Simulation summary

gaseous CF3OCF=CF2⁻, doublet, anion of: perfluoro(methyl vinyl ether); ωB97X-D3(BJ); least positive Hirshfeld charge on one F atom -0.17 e; most positive Hirshfeld charge on one F atom -0.12 e; least positive Hirshfeld charge on one C atom -0.15 e; most positive Hirshfeld charge on one C atom 0.25 e; Hirshfeld charge on the O atom -0.20 e; lowest Hirshfeld spin population on one F atom 0.00
a-In-Ga-O (cation ratio In:Ga = 3:1), In atom (neighbours O at 2.05, 2.15, 2.19, 2.19, 2.35 and 2.64 Å; nearest metal Ga at 3.04 Å; 3.16 Å from the defect) at interstitial H (charge +1; as a hydroxyl; nearest metals In at 2.5 Å, In at 2.7 Å, In at 2.7 Å, Ga at 2.8 Å and Ga at 2.9 Å); r2SCAN (remark: not checked against measurements; a learned potential made the glass; includes a lasting rearrangement of the glass; without the cell's charged background, about 0.2 eV higher per unit of positive charge; with the core hole its sign may differ); initial-state In 1s binding-energy shift (relative to its element's mean in the defect-free film) 0.17 eV; initial-state In 1s binding-energy shift (relative to the same atom without the defect) 0.24 eV
RuCp2 adsorbed on GaN(0001), with NH2 on three in four of the top Ga atoms and NH3 on the rest, 0.95 intact molecules per nm²; rev-vdW-DF2//r2SCAN+rVV10 (remark: not checked against measurements; the slab has an unscreened polarization field); adsorption energy (negative if bound) -0.43 eV
D03 LaMg3; r2SCAN + Boltzmann transport with electron-phonon scattering (remark: this method missed its lab check on Hall coefficients for a constant mean free path); ordinary weak-field Hall coefficient at 295 K (negative if electron-like) -3.84 ×10⁻¹⁰ m³/C; phonon-limited Hall mobility at 295 K 19 cm²/(V s)
[Y(HO2)3(H2O)3] (solvent: water), roughly capped square antiprismatic, singlet, ligand bound by 3 O and 3 OH, protonated at coordinated O ×3; ligand, in any protonation state: peroxide; B3LYP-D4/C-PCM with no outer waters; highest harmonic wavenumber 3838 cm-1
diamond (C), scandium substitutional (ScC), -1 charge state, 1 × 10²⁰ defects per cm³, excluding phonon scattering by free carriers; r2SCAN + T-matrix and Boltzmann transport (remark: this method missed its lab check on dopants that give free carriers; may not be converged in the phonon mesh); lattice thermal conductivity at 300 K (with only the defect's mass change) 754 W/(m K); lattice thermal conductivity at 300 K (with only the defect's force-constant change) 504 W/(m K)
the gas-phase reaction Bi(OEt)3 → BiH(OEt)2 + MeCHO; r2SCAN-D4//PBE0-D3(BJ) (remark: not checked against measurements); reaction enthalpy at 298 K 108.1 kJ/mol
an adlayer of AlCl on Al/Co-terminated CoAl(110), 0.91 nm² cell; optB88-vdW//rev-vdW-DF2 (remark: not checked against measurements; lies above a mixture of thinner and denser layers in rev-vdW-DF2); mean adsorption energy per adsorbate (negative if bound) (2.2 per nm²) -2.94 eV; mean adsorption energy per adsorbate (negative if bound) (3.3 per nm²) -2.96 eV; mean adsorption energy per adsorbate (negative if bound) (4.4 per nm²) -2.98 eV; mean adsorption energy per adsorbate (negative if bound) (5.5 per nm²) -3.00 eV
substitutional nitrogen impurity (N_O) in amorphous In-Ga-Zn-O of composition In:Ga:Zn = 1:1:2, oxygen position formerly bound to zinc at 1.94 and 2.00 Å, indium at 2.12 Å and gallium at 2.14 Å, Fermi level at the bottom of the conduction band, relative to half a molecule each of N2 and O2; DD-PBE0 (remark: a learned potential made the glass; not checked against measurements, and a related check on crystals missed; a single hole may be bound too weakly; one site in one model); formation energy (charge 0) 4.75 eV
alpha-quartz SiO2 (P3221), Tc on Si's site, charge +2, spin 1/2, about C2 symmetry, nucleus: Tc with 4 O at 1.74 to 1.75 Å, part of the defect and with the most spin; PBEsol on HSE06 geometries (remark: transition-metal guests' couplings missed their lab check; the orbital term is left out, and may be large); axial ⁹⁹Tc hyperfine coupling b (A∥ = a + 2b) 112 MHz
reaction TiCpCl3* + H* → TiCpCl2* + HCl* on Si-terminated C49-TiSi2(021) (axes a < c < b); rev-vdW-DF2 (remark: this method puts whole depositions too far uphill; the surface itself rearranges); reaction energy (each species adsorbed separately) -0.28 eV
pair of neutral Cr and Rh atoms in vacuum, lowest state found, referenced to the free atoms; scalar-relativistic ωB97M-V (remark: not checked against measurements); interaction energy (2 Å apart) -1.156 eV
O vacancy with added H near the amorphous Al2O3/amorphous InGaZn4O7 interface, a-InGaZn4O7 side of interface 1, d = 6.4 Å; r2SCAN (remark: one site in one model; the glass itself may hold the carrier; the passivant doesn't stay bonded at the defect; includes a wider rearrangement of the stack; the same calculation in HSE06 missed its lab check); transition level above valence band of amorphous InGaZn4O7 (+3/+1) 1.11 eV
amorphous InGaZnO4 cooled from the melt at 270 K/ps, O atom (bonded to 2 In, 1 Ga and 1 Zn at 2.03 to 2.17 Å), quenched sample no. 1, free of defects; r2SCAN with semicore states (remark: such values missed their lab check; a learned potential made the glass); quadrupole coupling C_Q of ¹⁷O -0.89 MHz
amorphous In-Ga-Zn oxide (In:Ga:Zn = 1:1:4), Ga atom (bonded to 4 O at 1.83 to 1.91 Å), defect-free, quenched sample 2; r2SCAN with semicore states (remark: such values missed their lab check; a learned potential made the glass); quadrupole coupling C_Q of ⁷¹Ga -10.4 MHz
gas-phase dissociation i-C3F7OCH3⁻ (in loosely held pieces) → (CF3)2CFOCH2 + H⁻, parent molecule: heptafluoroisopropyl methyl ether; ωB97M-V//ωB97X-D3(BJ) (remark: not checked against measurements); dissociation energy at 0 K 4.14 eV
gaseous ZnCl(acac), name: (acetylacetonato)chlorozinc; B2GP-PLYP-D3(BJ)//ωB97X-D3(BJ) (remark: not checked against measurements); vertical ionization energy 9.28 eV; adiabatic ionization energy 8.82 eV; vertical electron affinity 0.15 eV; adiabatic electron affinity 0.52 eV; anion vertical detachment energy 0.81 eV
pair of neutral Al and Kr atoms in vacuum, for the lowest-energy unrestricted determinant found; scalar-relativistic r2SCAN; expectation value of S² (0.5 Å apart) 3.76; expectation value of S² (0.6 Å apart) 3.75; expectation value of S² (0.7 Å apart) 0.75; expectation value of S² (0.8 Å apart) 0.76; expectation value of S² (0.9 Å apart) 0.84; expectation value of S² (1 Å apart) 0.80
pair of neutral As and Hg atoms in vacuum, lowest-energy electronic solution found, head-on encounter, energy as E_CM; scalar-relativistic ωB97M-V (remark: not checked against measurements); distance of closest approach (at 1000 eV) 0.690 Å; distance of closest approach (at 3000 eV) 0.508 Å
inward C diffusion at Mo(110), 1.8 C atoms per nm², from the lowest-energy adsorption site to the lowest-energy subsurface site at depth ≤ 2.15 Å; BEEF-vdW + harmonic transition-state theory on rescaled rev-vdW-DF2 geometries and vibrations; log10 of the rate constant in s⁻¹ (200 °C) -5.1; log10 of the rate constant in s⁻¹ (300 °C) -2.0; log10 of the rate constant in s⁻¹ (400 °C) 0.2
ZrO2 in the antipolar Pbca structure, dual-substituted on the cation sublattice with 6.25% La and 6.25% Nb, zero stress, one Zr28La2Nb2O64 special quasirandom structure (SQS); r2SCAN+rVV10 (remark: not checked against measurements); shortest edge of the pseudocubic cell 5.068 Å; middle edge of the pseudocubic cell 5.115 Å; longest edge of the pseudocubic cell 5.275 Å
dissociative ionization of gaseous IrHCl2 into IrHCl + Cl⁺ + 2 e⁻ by electron impact; ωB97M-V//ωB97X-D3(BJ) (remark: not checked against measurements); thermochemical threshold energy at 0 K 16.69 eV
amorphous indium gallium zinc oxide with an atomic ratio of In:Ga:Zn = 5:1:3, In atom (bonded to 5 O; to 6 O without the defect; 2.56 Å from the defect) at an O vacancy holding two H (charge +2; as one H on metal and a hydroxyl; the missing O was bonded to 3 In and 1 Zn; nearest metals In at 2.0 Å, In at 2.5 Å, In at 2.6 Å, Zn at 2.6 Å and In at 3.6 Å); r2SCAN (remark: such values missed their lab check, which had only other elements; a learned potential made the glass); quadrupole coupling C_Q of ¹¹⁵In -96 MHz; field-gradient asymmetry η 0.46
Al (Fm-3m, cubic), unsupported nanowire of diameter 0.87 nm with its axis along [100], made, periodic cell containing 15 atoms; PBEsol on rescaled r2SCAN geometries (remark: not checked against measurements); excess energy over the bulk crystal (0 K) 0.587 eV/atom; excess energy per nominal surface area (0 K) 1.27 J/m²